Computed values

LiGaCl₄, 2D slab by GGA-PBEsol => EA 4.6 eV
SnPtSe₄, 2D slab by r²SCAN => EA 4.7 eV